First-principles data

When the gas-phase ion-pair formation e⁻ + HfCl(NMe2)2 → HfCl(NMe2)⁻ + NMe2⁺ (rearranged) + e⁻ is calculated with B2GP-PLYP-D3(BJ)//ωB97X-D3(BJ) (remark: not checked against measurements), the E_th (thermochemical, 0 K) is 9.11 eV. We ran PBEsol on the band of the Si-N stretch of N bonded to three Al and Si (mixed with the symmetric Al-N stretch of N bonded to three Al and Si; skeletal bend at Al bonded to four N; one mode per cell) at the reacting site after the step SiMe3(NMe2) → SiMe3* + NMe2* on bare (10-10) surface of AlN (0.9 nm² surface cell) (remark: not checked against measurements; the product may have lower forms) and found that its integrated IR absorption intensity per cell, polarised along the surface normal is 43 km/mol.